Computed values

According to DFT-r2SCAN, a La atom occupying a Ca lattice site (LaCa) in CaPdCuZn [R3m, #160] (1 out of 8) has a substitution energy of -0.4 eV.

According to DFT (LDA), an isolated sheet of MnTa2S6 [C2/m, #12] (1 layer thick) has a work function of 5.7 eV.

At the DFT-r2SCAN level, the neutral Se self-interstitial (Se(i)) in MnSe2O5 [C2/c, #15] (32-atom supercell) shows a net spin moment of the cell of 20 μB and a largest spin moment on one atom of 4.383 μB.

At the DFT (LDA) level, a (10-10)-oriented surface of CaCdPb [P-62m, #189] (thickness t = 6.7 Å) (remark: doubtful: it includes the strain energy of another functional's geometry) shows a surface energy of 1.0 J/m².

According to r²SCAN+SOC, a P atom occupying a S lattice site (PS) (next to 3 W) in a sheet of TaW2SnS8 (1 out of 32) has a work function of 6.0 eV.

According to HISS+SOC, an isolated sheet of In2HfSe3 [P21/m, #11] (2-layer-thick film) has an ionization potential of 4.4 eV.

According to DFT-PBEsol, a Li atom occupying a Cu lattice site (LiCu) in L10 AuCu [P4/mmm, #123] (1 out of 16) has a substitution energy of -1.0 eV.

At the DFT-r2SCAN level, Zr3N2 [R-3c] shows a lattice constant a of 5.649 Å and a lattice constant c of 15.71 Å.

At the DFT (LDA) level, NiPtAl4 [P4/mmm, #123] shows a density of states within about 0.4 eV of the Fermi level of 0.419 states/eV per atom.

At the r²SCAN+D3(BJ)-ATM level, a sheet of ZrTi2Se6 [C2/m] (1 layer) shows a cleavage energy of 0.3 J/m².

At the r²SCAN+SOC level, a (1 1 0)-oriented surface of MgSn2Sb2 [Cmc21, #36] (thickness t = 9.1 Å) shows an electron affinity of 4.0 eV.

At the DFT (LDA) level, a Se atom occupying a Cl lattice site (SeCl) (site 1 of 2) in Cs4AuHCl2 [P2/m, #10] (1 out of 8) (remark: doubtful: differences from other cells or methods may come from unequal k-meshes, smearings or other settings) shows a largest spin moment on one atom of 0.244 μB.

According to DFT-r2SCAN, Ti4Pd [I4/mmm, #139] has a volume of 16 Å³ per atom.

At the DFT-PBEsol level, a (1 1 0)-oriented surface of Zr3Zn4In2 [C2/m, #12] (thickness t = 7.9 Å) shows a work function of 4.2 eV.

According to r²SCAN+D3(BJ), neutral F in an interstitial position (F(i)) in Ba2H3I [P-3m1, #164] (24-atom supercell) has a net spin moment of the cell of 1 μB and a largest spin moment on one atom of 0.320 μB.

According to HISS, Ti4Hf3C3N4 [I4mm] has a density of states within about 0.4 eV of the Fermi level of 0.228 states/eV per atom.